Computed values

Task: estimate the WC result for V2ScLaO8 (I-4m2) (remark: doubtful: it includes the strain energy of another functional's geometry).
Answer: ΔH_mix relative to LaVO4 (I41/amd) and ScVO4 (I41/amd) 61.17 meV per atom